At the DFT (r2SCAN) level, Al$_{2}$S$_{6}$Zn$_{3}$ (space group C2) shows a density of 3.28 g/cm³, an energy relative to competing phases of 19 meV per atom and an E$_{coh}$ of 3.76 eV/atom.
At the r2SCAN+rVV10 with HSE06 band edges level, the HfB$_{2}$(10$\bar{1}$1)/BaHI(001) contact (remark: this method failed a lab check: a barrier's change between two metals on one substrate) shows an n-SBH of 1.34 eV and a p-SBH of 2.15 eV.
According to r2SCAN+rVV10, KCuO$_{2}$(010) on BaSnO$_{3}$(100) has an interface separation energy of 0.962 J/m², a shortest film–substrate distance of 2.22 Å and an interface dipole of -3.37 eV.
According to r2SCAN+rVV10, the 2D heterostructure PtO$_{2}$/WSeTe (remark: unreliable, as it has next to no gap) has a binding energy per unit area of 18.2 meV/Å^2 and a d$_{int}$ of 3.17 Å.
At the r2SCAN+rVV10 with HSE06 band edges level, the NaCl(110)/Bi$_{2}$O$_{2}$Se(103) interface shows a valence band offset of NaCl with respect to Bi$_{2}$O$_{2}$Se of -2.82 eV and a conduction band offset of NaCl with respect to Bi$_{2}$O$_{2}$Se of 2.92 eV.
At the hybrid DFT (HSE06) level, tetragonal Gd$_{2}$Mo$_{3}$O$_{12}$ shows a calculated VBM–CBM gap of 5.1 eV.
At the r2SCAN+rVV10 with HSE06 band edges level, Fe(110) on anatase-type TiO$_{2}$(101) shows an n-SBH of 0.142 eV.
According to r2SCAN+rVV10, Rh(111) on Sr-terminated SrHfO$_{3}$(010) has a metal–substrate distance of 2.31 Å.
At the HSE06 + SOC level, AlAs0.25P0.75/AlP on AlAs0.25P0.75(001) shows a conduction band offset of AlP with respect to AlAs$_{0.25}$P$_{0.75}$ of -0.106 eV, a valence band offset of AlAs$_{0.25}$P$_{0.75}$ with respect to AlP of 0.148 eV, a calculated energy gap of AlAs$_{0.25}$P$_{0.75}$ of 2.11 eV and a calculated energy gap of AlP of 2.15 eV.
According to r2SCAN+rVV10, the ZrC(100)–α-In$_{2}$Se$_{3}$ monolayer (octahedral In down) interface has a work of separation without relaxation of 0.624 J/m², an interlayer spacing at the contact of 2.97 Å, a contact work function of 4.07 eV and a vacuum level shift on adding the 2D layer of -0.301 eV.
At the r2SCAN+rVV10 level, Pd$_{2}$Ge(10$\bar{1}$1) on CaO(100) (remark: this method failed a lab check: work of separation) shows an interface separation energy of 1.19 J/m².
At the DFT (r2SCAN) level, Zr3Cu on amorphous ZrO2 (remark: a learned potential made the glass) shows a vacuum work function of the separated metal slab of 3.49 eV and an ideal work of separation with unrelaxed surfaces of 3.79 J/m².
According to r2SCAN+rVV10, the ZrSiS–GaS monolayer interface has a work of separation without relaxation of 0.251 J/m², an interlayer spacing at the contact of 3.36 Å, a contact work function of 4.82 eV and a vacuum level shift on adding the 2D layer of -0.0181 eV.
At the r2SCAN+rVV10 with HSE06 band edges level, Cm InGa3N4(010) [wurtzite (11-20)] on I-42d ZnGeAs2(100) shows a valence band offset of InGa$_{3}$N$_{4}$ with respect to ZnGeAs$_{2}$ of -1.18 eV and a conduction band offset of InGa$_{3}$N$_{4}$ with respect to ZnGeAs$_{2}$ of -0.0141 eV.
At the r2SCAN+rVV10 level, P63/mmc Li3As(0001) on F-43m GaP(110) shows an interface separation energy of 0.627 J/m², a shortest film–substrate distance of 2.31 Å and an interface dipole of -1.86 eV.
According to r2SCAN+rVV10, As(0001) on BaCu$_{4}$S$_{3}$(010) (remark: this method failed a lab check: work of separation) has an interface separation energy of 0.517 J/m².
At the DFT (r2SCAN) level, YMnC2 (space group Cmcm, no. 63) shows a first-step aluminum uptake by weight of starting material of 16.1 %.
At the r2SCAN+rVV10 level, Cr(110) on LaOBr(001) shows a metal–substrate distance of 2.30 Å.
According to r2SCAN+rVV10 with HSE06 band edges, the Ag(100)/LaCuO$_{2}$(11$\bar{2}$0) contact, coincidence cell 3 (remark: this method failed a lab check: a barrier's change between two metals on one substrate) has an n-SBH of 1.65 eV and a p-SBH of 2.16 eV.
At the r2SCAN+rVV10 level, Au(111) on SrO(001) shows a metal–substrate distance of 2.88 Å.
At the DFT (r2SCAN) level, CsF$_{7}$Y$_{2}$ (space group Cmmm) shows an E$_{f}$ of -4.2 eV/atom.
At the r2SCAN+rVV10 with HSE06 band edges level, the Rb$_{2}$HgO$_{2}$(001)/SrTiO$_{3}$(100) interface, coincidence cell 4 shows a valence band offset of Rb$_{2}$HgO$_{2}$ with respect to SrTiO$_{3}$ of 2.49 eV and a conduction band offset of Rb$_{2}$HgO$_{2}$ with respect to SrTiO$_{3}$ of 2.55 eV.
At the r2SCAN+rVV10 level, Nb(110) on LaAlO$_{3}$(11$\bar{2}$0) shows a metal–substrate distance of 1.62 Å.
At the r2SCAN+rVV10 level, MnAs(10$\bar{1}$0) on Mo(110) shows an interface separation energy of 3.11 J/m², a shortest film–substrate distance of 2.50 Å and a ΔΦ (MnAs relative to Mo) of 0.255 eV.